Calculated properties

Q: What does DFT (r2SCAN) give for Ni2Ti4Zr [Cmmm]?
A: The electrons outside the atoms per formula unit is 0.30.

Task: estimate the DFT (r2SCAN) result for Ag3LaMg9 [C2/m].
Answer: electrons outside the atoms per formula unit 0.30

Task: estimate the DFT (r2SCAN) result for MgSc2Zr4 [Cmmm].
Answer: electrons outside the atoms per formula unit 0.07

Q: What does r2SCAN+rVV10 give for Sb3Sc2Y3 [P63/mcm]?
A: The electrons outside the atoms per formula unit is 0.26.

Task: estimate the DFT (r2SCAN) result for HfN2Sc2 [R-3m].
Answer: electrons outside the atoms per formula unit 0.18

Q: What does DFT (r2SCAN) give for Mg24Sr5 [I-43m]?
A: The electrons outside the atoms per formula unit is 1.82.

Task: estimate the DFT (r2SCAN) result for Ca5Hg3 [I4/mcm].
Answer: electrons outside the atoms per formula unit 0.06

Q: What does DFT (r2SCAN) give for Au3Sr7 [P63mc]?
A: The electrons outside the atoms per formula unit is 0.07.

Q: What does DFT (r2SCAN) give for IrPdZr6 [I4/mmm]?
A: The electrons outside the atoms per formula unit is 0.24.

Q: What does DFT (r2SCAN) give for InTi2Zr2 [I4/mmm]?
A: The electrons outside the atoms per formula unit is 0.13.

Q: What does DFT (r2SCAN) give for ZrTi2Cu [P4/mmm]?
A: The electrons outside the atoms per formula unit is 0.17.

Q: What does DFT (r2SCAN) give for Ge3Sb3Y10 [P-62m]?
A: The electrons outside the atoms per formula unit is 0.46.